Zr2TiSe4Te2 in C2/m by HSE06+D3(BJ) => theoretical energy gap 0.0 eV
RbKCsTiOF5 in Imm2 by optB86b-vdW => theoretical energy gap 4.2 eV
NiCoGa2 in P4/mmm by HISS => theoretical energy gap 0.0 eV
BaPbBO3Br in P3 by Hartree-Fock => theoretical energy gap 11.1 eV
TaNi2Cu in Pmmm by DFT-HSE06 => theoretical energy gap 0.0 eV
Zr2Nb2Pd in I4/mmm by HSEsol => theoretical energy gap 0.0 eV
Sc4Mo2AsTe in Cmmm by HISS => theoretical energy gap 0.0 eV
Ga6N2P3As in P3m1, under biaxial strain of +2% in the (0001) plane by DFT-HSE06 => theoretical energy gap 0.0 eV